* low-cristobalite SiO2(101) (single-silanol coverage: 4.9 nm⁻²), band of the O-H stretch of weakly hydrogen-bonded OH bonded to Si (3 modes per cell) at the reacting site before the step O-H* + Hf(OMe)4 → O-Hf(OMe)3* + MeOH, cell area 1.6 nm²: DFT-PBEsol average length of the bonds undergoing the stretching vibration 0.985 Å
* NH2/H-terminated Si(100)-(2×1) (one of each per dimer, all NH2 on the same side of the dimer row), band of the symmetric N-H stretch of NH2 bonded to Si (4 modes per cell) at the reacting site before the step N-H* + MoO2Cl2 → N-MoO2Cl* + HCl, cell area 1.2 nm²: rev-vdW-DF2 average length of the bonds undergoing the stretching vibration 1.024 Å
* (0001) surface of β-Si3N4 bearing 6.0 NH2 and 6.0 NH per square nanometer, band of the Si-N stretch of NH2 bonded to Si (mixed with the motion of the slab's own bonds; 3 modes per cell) at the reacting site before the step N-H* + MoCl5 → N-MoCl4* + HCl, cell area 1.5 nm²: r2SCAN+rVV10 average length of the bonds undergoing the stretching vibration 1.728 Å, Cartesian IFC between the bonded atoms in the bond direction 20.2 eV/Å², share of the assigned vibration in the band 65 %